Calculated properties

Within HSE06 on r²SCAN geometries, an O atom (bonded to 3 Ga; 3.61 Å from the defect) at interstitial H (charge -1; as a hydroxyl; nearest metals Ga at 2.4 Å, Ga at 2.5 Å, Ga at 2.5 Å, Ga at 2.7 Å and Ga at 2.9 Å) in Ga-Zn-O in the amorphous phase (Ga:Zn at. ratio 5:1) (remark: such values missed their lab check; a learned potential made the glass; metals trap two of the electrons; includes a lasting rearrangement of the glass) is found to have a quadrupole coupling C_Q of ¹⁷O of 5.33 MHz.
An O atom (bonded to 4 In; 3.90 Å from the defect) at interstitial H (charge -1; as a hydroxyl; nearest metals In at 2.7 Å, In at 2.7 Å, In at 2.9 Å, In at 3.3 Å and In at 3.3 Å) in In-Zn-O in the amorphous phase (In:Zn at. ratio 5:1) was studied in r²SCAN (remark: such values missed their lab check; a learned potential made the glass; metals trap two of the electrons, and in HSE06 such forms are almost never as stable as charge +1; includes a lasting rearrangement of the glass), where its quadrupole coupling C_Q of ¹⁷O equals 2.05 MHz and its field-gradient asymmetry η equals 0.35.
An O atom (bonded to 3 Ga; 3.97 Å from the defect) at an O vacancy (charge +2; the missing O was bonded to 4 Ga; nearest metals Ga at 2.1 Å, Ga at 2.2 Å, Ga at 2.3 Å, Ga at 2.5 Å and Ga at 3.4 Å) in Ga2O3 in the amorphous state was studied in r²SCAN (remark: such values missed their lab check; a learned potential made the glass), where its quadrupole coupling C_Q of ¹⁷O equals 4.70 MHz and its field-gradient asymmetry η equals 0.39.
An O atom (bonded to 1 In and 2 Ga; 2.67 Å from the defect) at two interstitial H from a split H2 (charge 0; as one H on metal and a hydroxyl; the metals nearest to either H are In at 1.7 Å, Ga at 2.5 Å, In at 2.7 Å, In at 2.8 Å and In at 3.0 Å) in In-Ga-O in the amorphous phase (In:Ga at. ratio 2:1) was studied in HSE06 on r²SCAN geometries (remark: such values missed their lab check; a learned potential made the glass), where its quadrupole coupling C_Q of ¹⁷O equals 5.70 MHz.
Within HSE06 on r²SCAN geometries, an O atom (bonded to 1 In and 2 Ga; 2.77 Å from the defect) at interstitial H (charge +1; as a hydroxyl; nearest metals Ga at 2.4 Å, In at 2.5 Å, Ga at 2.5 Å, Ga at 2.8 Å and Ga at 3.0 Å) in amorphous indium gallium zinc oxide with an atomic ratio of In:Ga:Zn = 2:3:1 (remark: such values missed their lab check; a learned potential made the glass; includes a lasting rearrangement of the glass) is found to have a quadrupole coupling C_Q of ¹⁷O of 5.77 MHz.
Within HSE06 on r²SCAN geometries, an O atom (bonded to 1 In, 1 Ga and 2 Zn at 1.90 to 2.22 Å) in amorphous In-Ga-Zn oxide (In:Ga:Zn = 4:1:1) (defect-free, quenched sample 6) (remark: such values missed their lab check; a learned potential made the glass; the sign means little, as η is near 1) is found to have a quadrupole coupling C_Q of ¹⁷O of -3.35 MHz.
Within HSE06 on r²SCAN geometries, an O atom (of a hydroxyl; neighbours Zn at 2.05 Å (which has 4 O), Ga at 2.08 Å (5 O), Zn at 2.15 Å (4 O); H at 0.978 Å; 0.98 Å from the defect) at interstitial H (charge +1; as a hydroxyl; nearest metals Zn at 2.4 Å, Ga at 2.4 Å, Zn at 2.4 Å, Ga at 2.6 Å and Zn at 3.0 Å) in Ga-Zn-O in the amorphous phase (Ga:Zn at. ratio 1:1) (remark: such values missed their lab check; a learned potential made the glass) is found to have a quadrupole coupling C_Q of ¹⁷O of -5.67 MHz and a field-gradient asymmetry η of 0.28.
Within LAK on r²SCAN geometries, an O atom (bonded to 3 Ga; 2.71 Å from the defect) at an O vacancy holding one H (charge +1; as H on metal; the missing O was bonded to 2 In and 2 Ga; nearest metals Ga at 1.9 Å, In at 2.1 Å, In at 2.3 Å, Ga at 2.5 Å and Ga at 3.7 Å) in In-Ga-O in the amorphous phase (In:Ga at. ratio 1:2) (remark: such values missed their lab check; a learned potential made the glass; the structure isn't a minimum in HSE06) is found to have a quadrupole coupling C_Q of ¹⁷O of 4.64 MHz.